Relaxed structures from a DFT study of B on Ge's site at the 90° Shockley partial in Ge (Fd-3m)

They can include metastable forms and reference structures, such as a clean host or a free molecule. Learned potentials proposed many of the starting structures, and made any amorphous part.

The defect in the dipole's cell (BGe575, charge -1), relaxed in r2SCAN:
576
Lattice="19.6666 -19.7399 -0.006 21.9507 19.7399 -0.0039 0 0 16.0607" pbc="T T T"
Ge 17.188 -13.551 0.05
Ge 24.099 -13.554 0.039
Ge 19.5 -12.731 0.037
Ge 26.366 -12.688 0.027
Ge 12.47 -10.28 0.036
Ge 19.459 -10.271 -0.005
Ge 14.81 -9.451 0
Ge 32.085 6.053 0.047
Ge 27.425 9.461 -0.003
Ge 29.77 10.292 0.033
Ge 15.832 12.7 0.032
Ge 22.711 12.75 0.039
Ge 18.1 13.571 0.042
Ge 25.023 13.574 0.05
Ge 21.933 -16.847 0.102
Ge 17.292 -16.012 0.094
Ge 7.807 -6.942 0.057
Ge 10.142 -6.043 0.051
Ge 10.124 -3.519 0.073
Ge 33.167 -3.017 0.109
Ge 5.275 -2.864 0.117
Ge 36.936 2.883 0.109
Ge 9.034 3.031 0.116
Ge 32.093 3.53 0.067
Ge 4.537 3.734 0.101
Ge 34.418 6.956 0.051
Ge 18.001 16.025 0.1
Ge 24.917 16.037 0.096
Ge 20.271 16.871 0.105
Ge 39.626 -0.406 0.197
Ge 2.583 0.432 0.204
Ge 4.937 -0.403 0.27
Ge 37.271 0.423 0.265
Ge 32.723 -0.638 0.544
Ge 9.484 0.652 0.549
Ge 30.346 -0.657 1.487
Ge 11.862 0.664 1.489
Ge 16.452 -0.431 1.766
Ge 23.399 -0.407 1.822
Ge 18.809 0.408 1.824
Ge 25.76 0.424 1.759
Ge 29.758 -10.224 1.94
Ge 32.082 -7.09 1.93
Ge 25.222 -6.989 1.939
Ge 20.667 -6.169 1.946
Ge 27.522 -6.185 1.914
Ge 20.776 -3.707 1.899
Ge 27.586 -3.745 1.872
Ge 13.737 -3.637 1.901
Ge 29.899 -3.038 1.858
Ge 16.144 -2.886 1.9
Ge 23.107 -2.86 1.885
Ge 19.099 2.862 1.886
Ge 26.077 2.873 1.887
Ge 12.305 3.047 1.861
Ge 28.481 3.64 1.893
Ge 14.62 3.749 1.873
Ge 21.432 3.708 1.896
Ge 14.676 6.191 1.915
Ge 21.543 6.172 1.94
Ge 16.977 6.997 1.939
Ge 23.874 6.999 1.95
Ge 10.114 7.102 1.936
Ge 12.419 10.235 1.942
Ge 22.953 -12.728 2.041
Ge 15.983 -10.269 2.018
Ge 22.907 -10.273 1.998
Ge 18.314 -9.462 2.032
Ge 25.198 -9.434 1.981
Ge 18.338 -6.999 1.958
Ge 11.315 -6.913 2.049
Ge 34.354 -6.245 2.04
Ge 13.677 -6.122 1.965
Ge 28.551 6.126 1.956
Ge 7.843 6.26 2.049
Ge 30.912 6.923 2.043
Ge 16.995 9.444 1.982
Ge 30.938 9.434 2.046
Ge 23.91 9.466 1.995
Ge 19.287 10.288 1.994
Ge 26.242 10.284 2.008
Ge 19.251 12.745 2.043
Ge 18.48 -16.838 2.113
Ge 20.771 -16.006 2.103
Ge 13.679 -13.581 2.071
Ge 20.658 -13.551 2.056
Ge 16.005 -12.742 2.057
Ge 11.314 -9.423 2.054
Ge 6.591 -6.142 2.07
Ge 34.296 -3.813 2.105
Ge 6.507 -3.666 2.111
Ge 36.519 -2.882 2.113
Ge 8.828 -2.767 2.12
Ge 33.387 2.781 2.115
Ge 5.682 2.901 2.122
Ge 35.706 3.684 2.104
Ge 7.905 3.828 2.113
Ge 26.215 12.758 2.05
Ge 21.544 13.577 2.054
Ge 21.437 16.035 2.105
Ge 23.728 16.869 2.114
Ge 1.471 -0.404 2.21
Ge 40.738 0.438 2.198
Ge 36.161 -0.429 2.298
Ge 6.047 0.449 2.302
Ge 8.428 -0.324 2.487
Ge 33.78 0.337 2.481
Ge 12.929 -0.315 3.573
Ge 29.279 0.321 3.57
Ge 26.879 -0.418 3.741
Ge 15.329 0.419 3.744
Ge 19.927 -0.426 3.838
Ge 22.279 0.424 3.837
Ge 28.621 -7.027 3.928
Ge 30.938 -6.325 3.926
Ge 24.106 -6.152 3.943
Ge 30.947 -3.922 3.892
Ge 17.293 -3.733 3.919
Ge 24.216 -3.693 3.897
Ge 19.644 -2.883 3.905
Ge 26.533 -2.864 3.871
Ge 12.564 -2.766 3.898
Ge 29.653 2.772 3.893
Ge 15.67 2.867 3.873
Ge 22.566 2.881 3.9
Ge 17.988 3.695 3.897
Ge 24.926 3.708 3.902
Ge 11.255 3.932 3.895
Ge 18.091 6.155 3.941
Ge 11.258 6.334 3.931
Ge 13.574 7.034 3.928
Ge 13.573 9.454 3.948
Ge 26.362 -12.686 4.045
Ge 26.304 -10.252 4.01
Ge 14.847 -9.455 4.047
Ge 21.766 -9.459 4.005
Ge 28.603 -9.446 3.952
Ge 14.841 -6.973 3.978
Ge 21.797 -6.996 3.963
Ge 17.204 -6.21 3.987
Ge 25.031 6.175 3.952
Ge 20.401 6.997 3.952
Ge 27.386 6.975 3.968
Ge 20.433 9.458 3.996
Ge 27.419 9.46 4.012
Ge 15.864 10.266 3.995
Ge 22.745 10.287 4.008
Ge 29.761 10.293 4.049
Ge 15.834 12.701 4.047
Ge 21.924 -16.823 4.134
Ge 17.293 -16.006 4.112
Ge 24.096 -13.551 4.06
Ge 17.194 -13.545 4.075
Ge 19.507 -12.722 4.063
Ge 12.492 -10.278 4.066
Ge 19.45 -10.263 4.091
Ge 7.804 -6.942 4.072
Ge 10.138 -6.041 4.067
Ge 10.122 -3.518 4.088
Ge 33.166 -3.017 4.125
Ge 5.273 -2.86 4.133
Ge 36.939 2.887 4.126
Ge 9.036 3.03 4.132
Ge 32.094 3.531 4.084
Ge 4.535 3.738 4.119
Ge 32.085 6.054 4.063
Ge 34.419 6.958 4.07
Ge 22.711 12.75 4.054
Ge 18.101 13.573 4.058
Ge 25.024 13.573 4.064
Ge 18.001 16.028 4.117
Ge 24.918 16.035 4.112
Ge 20.271 16.873 4.121
Ge 39.627 -0.403 4.214
Ge 2.577 0.448 4.226
Ge 4.933 -0.398 4.287
Ge 37.272 0.427 4.28
Ge 32.723 -0.638 4.561
Ge 9.485 0.652 4.565
Ge 30.344 -0.659 5.502
Ge 11.862 0.665 5.505
Ge 16.448 -0.422 5.776
Ge 23.398 -0.411 5.838
Ge 18.808 0.411 5.839
Ge 25.758 0.421 5.774
Ge 29.765 -10.224 5.95
Ge 32.084 -7.09 5.944
Ge 27.516 -6.189 5.931
Ge 20.775 -3.713 5.915
Ge 27.581 -3.749 5.888
Ge 13.734 -3.635 5.914
Ge 29.895 -3.04 5.874
Ge 16.138 -2.872 5.907
Ge 23.104 -2.864 5.902
Ge 19.099 2.864 5.901
Ge 26.076 2.871 5.902
Ge 12.306 3.047 5.877
Ge 28.48 3.639 5.908
Ge 21.432 3.709 5.911
Ge 14.62 3.752 5.889
Ge 14.677 6.192 5.932
Ge 25.151 -9.438 6.016
Ge 18.358 -7.073 6.004
Ge 25.215 -6.995 5.957
Ge 20.658 -6.174 5.97
Ge 13.675 -6.121 5.979
Ge 28.548 6.125 5.971
Ge 21.543 6.172 5.955
Ge 16.977 6.998 5.954
Ge 23.874 6.999 5.965
Ge 10.114 7.101 5.951
Ge 16.997 9.444 5.997
Ge 23.909 9.466 6.01
Ge 12.425 10.235 5.954
Ge 19.289 10.288 6.01
Ge 26.24 10.284 6.024
Ge 18.485 -16.831 6.13
Ge 20.759 -15.962 6.137
Ge 13.683 -13.577 6.085
Ge 20.629 -13.492 6.12
Ge 16.006 -12.732 6.081
Ge 22.939 -12.718 6.053
Ge 16.06 -10.263 6.063
Ge 22.843 -10.266 6.062
Ge 11.301 -9.423 6.062
Ge 11.313 -6.912 6.062
Ge 34.355 -6.243 6.055
Ge 6.589 -6.141 6.085
Ge 34.298 -3.81 6.12
Ge 6.506 -3.665 6.125
Ge 36.52 -2.876 6.13
Ge 8.827 -2.766 6.135
Ge 33.39 2.783 6.132
Ge 5.682 2.904 6.138
Ge 35.709 3.69 6.12
Ge 7.906 3.828 6.127
Ge 7.842 6.26 6.064
Ge 30.909 6.923 6.057
Ge 30.929 9.434 6.057
Ge 19.251 12.745 6.058
Ge 26.214 12.758 6.066
Ge 21.545 13.576 6.069
Ge 21.437 16.034 6.12
Ge 23.728 16.866 6.128
Ge 1.469 -0.409 6.223
Ge 40.741 0.444 6.214
Ge 18.451 -9.557 6.262
Ge 36.165 -0.421 6.315
Ge 6.047 0.452 6.317
Ge 8.427 -0.323 6.502
Ge 33.781 0.339 6.496
Ge 12.929 -0.314 7.589
Ge 29.273 0.316 7.585
Ge 26.872 -0.427 7.756
Ge 15.329 0.419 7.759
Ge 28.624 -7.026 7.94
Ge 30.94 -6.324 7.94
Ge 30.947 -3.922 7.906
Ge 17.286 -3.71 7.918
Ge 24.199 -3.719 7.911
Ge 19.643 -2.878 7.916
Ge 26.52 -2.877 7.886
Ge 12.563 -2.765 7.912
Ge 19.927 -0.424 7.852
Ge 22.279 0.426 7.851
Ge 29.649 2.768 7.907
Ge 15.67 2.867 7.889
Ge 22.565 2.881 7.915
Ge 17.988 3.696 7.912
Ge 24.926 3.708 7.916
Ge 11.256 3.932 7.91
Ge 11.258 6.334 7.945
Ge 13.575 7.035 7.944
B 19.468 -10.275 8.027
Ge 26.322 -10.253 8.006
Ge 21.487 -9.551 8.012
Ge 14.814 -9.461 8.03
Ge 28.614 -9.445 7.958
Ge 21.763 -7.072 7.968
Ge 14.842 -6.974 7.987
Ge 17.197 -6.175 7.969
Ge 24.072 -6.188 7.955
Ge 18.091 6.156 7.957
Ge 25.031 6.175 7.967
Ge 20.401 6.997 7.968
Ge 27.385 6.975 7.983
Ge 13.574 9.454 7.964
Ge 20.433 9.458 8.012
Ge 27.418 9.46 8.028
Ge 15.865 10.267 8.01
Ge 22.745 10.287 8.024
Ge 21.929 -16.838 8.133
Ge 17.318 -15.965 8.125
Ge 17.249 -13.49 8.08
Ge 24.088 -13.545 8.07
Ge 26.359 -12.687 8.058
Ge 19.491 -12.426 8.061
Ge 12.47 -10.279 8.067
Ge 7.803 -6.942 8.087
Ge 10.137 -6.041 8.081
Ge 10.121 -3.517 8.103
Ge 33.165 -3.016 8.139
Ge 5.274 -2.862 8.147
Ge 36.96 2.912 8.14
Ge 9.037 3.03 8.146
Ge 32.091 3.529 8.097
Ge 4.533 3.742 8.132
Ge 32.083 6.052 8.077
Ge 34.415 6.957 8.082
Ge 29.759 10.293 8.063
Ge 15.835 12.702 8.062
Ge 22.711 12.75 8.07
Ge 18.102 13.574 8.072
Ge 25.024 13.572 8.08
Ge 18.003 16.028 8.13
Ge 24.918 16.034 8.126
Ge 20.272 16.874 8.136
Ge 39.629 -0.402 8.227
Ge 2.58 0.439 8.235
Ge 4.935 -0.401 8.301
Ge 37.281 0.443 8.294
Ge 32.722 -0.637 8.575
Ge 9.485 0.652 8.58
Ge 30.344 -0.659 9.516
Ge 11.862 0.665 9.521
Ge 18.45 -9.555 9.779
Ge 16.449 -0.422 9.792
Ge 25.758 0.421 9.789
Ge 18.357 -7.068 9.948
Ge 27.516 -6.188 9.941
Ge 20.775 -3.712 9.925
Ge 27.581 -3.749 9.901
Ge 13.734 -3.635 9.927
Ge 29.895 -3.04 9.887
Ge 16.139 -2.873 9.919
Ge 23.104 -2.864 9.913
Ge 23.398 -0.411 9.85
Ge 18.808 0.411 9.853
Ge 19.099 2.864 9.916
Ge 26.076 2.871 9.917
Ge 12.306 3.047 9.893
Ge 28.479 3.639 9.923
Ge 21.432 3.709 9.927
Ge 14.62 3.752 9.906
Ge 14.677 6.192 9.947
Ge 20.627 -13.49 10.024
Ge 16.061 -10.261 10.006
Ge 22.844 -10.267 9.97
Ge 29.765 -10.224 9.962
Ge 25.152 -9.438 9.988
Ge 32.084 -7.09 9.959
Ge 25.215 -6.995 9.962
Ge 20.659 -6.173 9.957
Ge 13.674 -6.121 9.985
Ge 28.548 6.125 9.986
Ge 21.543 6.172 9.97
Ge 16.977 6.998 9.97
Ge 23.874 6.999 9.981
Ge 10.114 7.101 9.965
Ge 16.997 9.444 10.013
Ge 23.909 9.466 10.026
Ge 12.424 10.235 9.969
Ge 19.289 10.288 10.025
Ge 26.24 10.284 10.04
Ge 18.485 -16.831 10.137
Ge 20.759 -15.96 10.111
Ge 13.683 -13.577 10.097
Ge 16.006 -12.731 10.068
Ge 22.938 -12.717 10.073
Ge 11.3 -9.422 10.073
Ge 11.312 -6.912 10.075
Ge 34.355 -6.243 10.07
Ge 6.589 -6.142 10.101
Ge 34.298 -3.81 10.134
Ge 6.506 -3.665 10.141
Ge 36.52 -2.875 10.14
Ge 33.39 2.783 10.143
Ge 5.682 2.903 10.149
Ge 35.709 3.689 10.131
Ge 7.906 3.828 10.142
Ge 7.842 6.26 10.075
Ge 30.909 6.923 10.071
Ge 30.928 9.433 10.072
Ge 19.251 12.745 10.073
Ge 26.214 12.758 10.082
Ge 21.545 13.576 10.084
Ge 21.437 16.034 10.134
Ge 23.728 16.866 10.142
Ge 8.827 -2.766 10.151
Ge 1.469 -0.409 10.234
Ge 40.741 0.444 10.227
Ge 36.165 -0.42 10.322
Ge 6.047 0.451 10.331
Ge 8.427 -0.323 10.517
Ge 33.782 0.34 10.509
Ge 12.929 -0.315 11.604
Ge 29.279 0.321 11.599
Ge 26.879 -0.417 11.771
Ge 15.329 0.419 11.775
Ge 30.947 -3.922 11.92
Ge 17.293 -3.733 11.921
Ge 24.216 -3.693 11.925
Ge 19.644 -2.883 11.927
Ge 26.533 -2.864 11.901
Ge 12.564 -2.766 11.927
Ge 19.927 -0.426 11.866
Ge 22.28 0.424 11.864
Ge 29.653 2.772 11.922
Ge 15.67 2.866 11.905
Ge 22.566 2.88 11.929
Ge 17.988 3.695 11.928
Ge 24.926 3.708 11.931
Ge 11.256 3.932 11.926
Ge 19.45 -10.263 11.959
Ge 26.305 -10.253 12.003
Ge 14.847 -9.455 12.012
Ge 21.766 -9.458 12.015
Ge 28.603 -9.445 11.965
Ge 14.84 -6.972 11.996
Ge 21.798 -6.996 11.973
Ge 28.621 -7.026 11.952
Ge 30.938 -6.324 11.953
Ge 17.203 -6.21 11.953
Ge 24.106 -6.152 11.967
Ge 18.091 6.155 11.973
Ge 25.031 6.175 11.982
Ge 11.257 6.334 11.96
Ge 13.574 7.033 11.96
Ge 20.401 6.997 11.983
Ge 27.386 6.975 11.998
Ge 13.573 9.453 11.979
Ge 20.433 9.458 12.028
Ge 27.419 9.46 12.043
Ge 15.864 10.266 12.026
Ge 22.745 10.287 12.04
Ge 21.924 -16.825 12.131
Ge 17.293 -16.004 12.137
Ge 24.095 -13.551 12.079
Ge 17.194 -13.543 12.085
Ge 19.507 -12.72 12.071
Ge 26.361 -12.686 12.07
Ge 12.492 -10.278 12.067
Ge 7.804 -6.942 12.102
Ge 10.138 -6.042 12.096
Ge 10.122 -3.518 12.118
Ge 32.094 3.531 12.111
Ge 4.534 3.738 12.146
Ge 32.085 6.054 12.091
Ge 34.419 6.958 12.093
Ge 29.76 10.292 12.078
Ge 15.834 12.701 12.077
Ge 22.711 12.75 12.085
Ge 18.101 13.574 12.087
Ge 25.024 13.573 12.095
Ge 18.001 16.028 12.143
Ge 24.918 16.035 12.141
Ge 20.271 16.874 12.15
Ge 33.166 -3.016 12.154
Ge 5.274 -2.861 12.162
Ge 39.627 -0.403 12.24
Ge 2.578 0.446 12.243
Ge 36.939 2.887 12.153
Ge 9.036 3.03 12.161
Ge 4.933 -0.399 12.314
Ge 37.272 0.427 12.31
Ge 32.724 -0.637 12.588
Ge 9.485 0.652 12.595
Ge 30.346 -0.657 13.531
Ge 11.862 0.664 13.536
Ge 16.451 -0.432 13.803
Ge 25.76 0.424 13.804
Ge 20.776 -3.707 13.94
Ge 27.586 -3.745 13.917
Ge 13.737 -3.637 13.941
Ge 29.899 -3.038 13.903
Ge 16.144 -2.887 13.926
Ge 23.107 -2.86 13.929
Ge 23.399 -0.407 13.866
Ge 18.809 0.408 13.868
Ge 19.099 2.862 13.931
Ge 26.077 2.873 13.932
Ge 12.305 3.047 13.908
Ge 28.482 3.64 13.938
Ge 14.62 3.749 13.922
Ge 21.432 3.708 13.941
Ge 22.906 -10.273 14.034
Ge 29.758 -10.224 13.972
Ge 18.314 -9.462 14.007
Ge 25.197 -9.435 14.022
Ge 32.081 -7.09 13.973
Ge 18.338 -6.999 13.991
Ge 25.222 -6.989 13.98
Ge 20.667 -6.169 13.98
Ge 27.523 -6.185 13.958
Ge 13.676 -6.123 14
Ge 28.551 6.126 14.001
Ge 14.676 6.191 13.964
Ge 21.543 6.172 13.985
Ge 16.977 6.997 13.986
Ge 23.874 6.999 13.996
Ge 10.114 7.101 13.979
Ge 16.995 9.444 14.029
Ge 23.91 9.466 14.042
Ge 12.419 10.235 13.981
Ge 19.287 10.288 14.041
Ge 20.771 -16.006 14.145
Ge 13.679 -13.58 14.112
Ge 20.658 -13.552 14.091
Ge 16.005 -12.741 14.092
Ge 22.953 -12.728 14.085
Ge 15.983 -10.268 14.051
Ge 11.314 -9.423 14.081
Ge 11.315 -6.913 14.089
Ge 34.353 -6.246 14.084
Ge 6.591 -6.142 14.116
Ge 34.297 -3.813 14.149
Ge 35.706 3.684 14.147
Ge 7.842 6.26 14.09
Ge 30.912 6.923 14.086
Ge 30.938 9.434 14.083
Ge 26.242 10.284 14.056
Ge 19.25 12.745 14.088
Ge 26.214 12.758 14.097
Ge 21.544 13.577 14.099
Ge 21.437 16.035 14.149
Ge 18.48 -16.838 14.154
Ge 6.507 -3.666 14.156
Ge 36.519 -2.882 14.157
Ge 8.828 -2.767 14.166
Ge 1.47 -0.404 14.248
Ge 40.738 0.438 14.243
Ge 33.387 2.781 14.159
Ge 5.682 2.9 14.164
Ge 7.905 3.828 14.156
Ge 23.728 16.869 14.156
Ge 36.161 -0.429 14.341
Ge 6.046 0.449 14.346
Ge 8.427 -0.324 14.531
Ge 33.78 0.338 14.526
Ge 12.93 -0.318 15.619
Ge 29.28 0.322 15.615
Ge 26.88 -0.416 15.786
Ge 15.333 0.408 15.79
Ge 30.948 -3.921 15.936
Ge 17.287 -3.711 15.95
Ge 24.218 -3.689 15.941
Ge 19.646 -2.881 15.946
Ge 26.536 -2.862 15.916
Ge 12.567 -2.769 15.943
Ge 19.928 -0.425 15.882
Ge 22.28 0.426 15.881
Ge 29.652 2.773 15.938
Ge 15.671 2.859 15.919
Ge 22.566 2.882 15.945
Ge 17.988 3.693 15.943
Ge 24.927 3.709 15.947
Ge 11.254 3.933 15.941
Ge 26.329 -10.254 16.036
Ge 21.771 -9.448 16.041
Ge 28.619 -9.444 15.989
Ge 14.833 -6.968 16.017
Ge 21.802 -6.988 15.998
Ge 28.624 -7.025 15.97
Ge 30.94 -6.324 15.97
Ge 17.188 -6.177 16
Ge 24.112 -6.148 15.985
Ge 18.091 6.154 15.987
Ge 25.032 6.176 15.998
Ge 11.256 6.335 15.976
Ge 13.572 7.035 15.974
Ge 20.401 6.996 15.998
Ge 27.388 6.976 16.013
Ge 13.566 9.454 15.994
Ge 20.433 9.458 16.042
Ge 15.86 10.265 16.041
Ge 22.745 10.287 16.054
